Computed values

[MACE-MPA-0 (machine-learned potential)] cubic ordered Sc0.75Al0.25N (Pm-3m, cubic), under 4 GPa pressure: average volume per atom = 10.7 Å3/atom
[HISS+SOC] TaZn2Al (P4/mmm): average volume per atom = 15.0 Å3/atom
[HSE06] orthorhombic V2Ag (Fmmm, orthorhombic): average volume per atom = 14.6 Å3/atom
[r²SCAN] GaAlN2 (R3m): average volume per atom = 10.9 Å3/atom